DFT results

* 4H-silicon carbide (P63mc, #186), Pt_i, most stable configuration of each charge state: DFT-r2SCAN (remark: not checked against measurements) relaxation volume (charge +2, Fermi level at the valence band top) 21.7 Å³, relaxation volume (charge +2, Fermi level at the conduction band bottom) 22.4 Å³, slope of the formation energy with tensile biaxial strain in the (001) plane (charge +2, Fermi level at the valence band top) -620 meV/%, slope of the formation energy with tensile strain under uniaxial stress along [100] (charge +2, Fermi level at the valence band top, minimum over orientations) -259 meV/%, slope of the formation energy with tensile strain under uniaxial stress along [100] (charge +2, Fermi level at the valence band top, maximum over orientations) -243 meV/%
* baddeleyite-type hafnia, B_i, in the lowest-energy configuration along its migration path: DFT-r2SCAN (remark: a rival form or path lies close; not checked against measurements) relaxation volume (charge +3, Fermi level at the valence band top) 5.6 Å³, relaxation volume (charge +3, Fermi level at the conduction band bottom) 8.2 Å³